Calculated properties

formula & symmetry & theory & result \\
\hline
Cu$_{2}$CdSnTeSe$_{3}$ & Cm & the study of doping limits (r2SCAN, against HSE06's band edges) & p-type Fermi-level pinning energy above the valence-band maximum 0.07 eV; E$_{C}$ − E$_{F}$ at the n-type doping limit 0.01 eV \\
Si$_{2}$Se & Cmcm & the study of doping limits (r2SCAN+rVV10, against HSE06's band edges) & p-type Fermi-level pinning energy above the valence-band maximum -0.97 eV \\
hexagonal lanthanum sesquioxide & - & the study of doping limits (r2SCAN, against HSE06's band edges) & p-type Fermi-level pinning energy above the valence-band maximum 1.20 eV \\
CdBe$_{4}$Te$_{5}$ & I$\bar{4}$ & the study of doping limits (r2SCAN+rVV10, against HSE06's band edges) & p-type Fermi-level pinning energy above the valence-band maximum -0.71 eV; E$_{C}$ − E$_{F}$ at the n-type doping limit 0.90 eV \\
Pb4Hf3TeO13 & R3m & the study of doping limits (r2SCAN, against HSE06's band edges) & p-type Fermi-level pinning energy above the valence-band maximum 1.63 eV \\
ordered Mg$_{0.5}$Hg$_{0.5}$Te & I$\bar{4}$2d & the study of doping limits (r2SCAN+rVV10, against HSE06's band edges) & p-type Fermi-level pinning energy above the valence-band maximum 0.15 eV; E$_{C}$ − E$_{F}$ at the n-type doping limit 0.17 eV; doping limit (lesser of n-type and p-type) 0.15 eV \\
MgCN$_{2}$ (magnesium carbodiimide) & R$\bar{3}$m & the study of doping limits (r2SCAN+rVV10, against HSE06's band edges) & p-type Fermi-level pinning energy above the valence-band maximum 0.99 eV; E$_{C}$ − E$_{F}$ at the n-type doping limit 0.74 eV; higher of the two doping limits, each measured into the gap from its band edge 0.99 eV \\
La$_{6}$Zn$_{2}$O$_{10}$(O$_{2}$) & Cm & the study of doping limits (r2SCAN, against HSE06's band edges) & p-type Fermi-level pinning energy above the valence-band maximum 0.75 eV \\
HgInAsSe & R3m & the study of doping limits (r2SCAN+rVV10, against HSE06's band edges) & p-type Fermi-level pinning energy above the valence-band maximum 0.77 eV \\
Sb$_{2}$Se$_{2}$S & Pnma & the study of doping limits (r2SCAN+rVV10, against HSE06's band edges) & p-type Fermi-level pinning energy above the valence-band maximum 0.19 eV; E$_{C}$ − E$_{F}$ at the n-type doping limit 0.346 eV \\
CdIn$_{2}$GeN$_{4}$ & Pmn2$_{1}$ & the study of doping limits (r2SCAN, against HSE06's band edges) & p-type Fermi-level pinning energy above the valence-band maximum 2.20 eV; E$_{C}$ − E$_{F}$ at the n-type doping limit -1.67 eV \\
Bi$_{2}$O$_{2}$Se (bismuth oxyselenide) & I4/mmm & the study of doping limits (r2SCAN, against HSE06's band edges) & p-type Fermi-level pinning energy above the valence-band maximum 0.20 eV; E$_{C}$ − E$_{F}$ at the n-type doping limit -0.46 eV \\
In2ThSe3 & P21/m & the study of doping limits (r2SCAN+rVV10, against HSE06's band edges) & p-type Fermi-level pinning energy above the valence-band maximum 0.05 eV \\
CaNbO4 & P21/c & the study of doping limits (r2SCAN, against HSE06's band edges) & p-type Fermi-level pinning energy above the valence-band maximum 0.79 eV \\
rutile titanium(IV) oxide & P4$_{2}$/mnm & the study of doping limits (r2SCAN, against HSE06's band edges) & p-type Fermi-level pinning energy above the valence-band maximum 1.24 eV; E$_{C}$ − E$_{F}$ at the n-type doping limit -0.35 eV \\
PrVO$_{4}$ (praseodymium vanadate) & P2$_{1}$/c & the study of doping limits (r2SCAN, against HSE06's band edges) & p-type Fermi-level pinning energy above the valence-band maximum 1.75 eV; E$_{C}$ − E$_{F}$ at the n-type doping limit 0.161 eV \\
AgSbS & Pnma & the study of doping limits (r2SCAN+rVV10, against HSE06's band edges) & p-type Fermi-level pinning energy above the valence-band maximum -0.56 eV \\
Ta$_{3}$TeI$_{6}$Br & Cm & the study of doping limits (r2SCAN+rVV10, against HSE06's band edges) & p-type Fermi-level pinning energy above the valence-band maximum -0.08 eV; E$_{C}$ − E$_{F}$ at the n-type doping limit -0.07 eV \\
chalcopyrite CGSe & - & the study of doping limits (r2SCAN+rVV10, against HSE06's band edges) & p-type Fermi-level pinning energy above the valence-band maximum -0.36 eV; E$_{C}$ − E$_{F}$ at the n-type doping limit 0.55 eV; doping limit (lesser of n-type and p-type) -0.36 eV \\
Sr4Cu2O7 & C2/m & the study of doping limits (r2SCAN, against HSE06's band edges) & p-type Fermi-level pinning energy above the valence-band maximum 0.87 eV \\
SrSn3Se4 & R-3m & the study of doping limits (r2SCAN+rVV10, against HSE06's band edges) & p-type Fermi-level pinning energy above the valence-band maximum -0.59 eV; E$_{C}$ − E$_{F}$ at the n-type doping limit 0.37 eV \\
NaAl(SO4)2 & C2/m & the study of doping limits (r2SCAN, against HSE06's band edges) & p-type Fermi-level pinning energy above the valence-band maximum 1.37 eV \\
HfTi3O8 & P2/c & the study of doping limits (r2SCAN, against HSE06's band edges) & p-type Fermi-level pinning energy above the valence-band maximum 1.66 eV \\
CaZnTeSe & R3m & the study of doping limits (r2SCAN+rVV10, against HSE06's band edges) & p-type Fermi-level pinning energy above the valence-band maximum 0.23 eV \\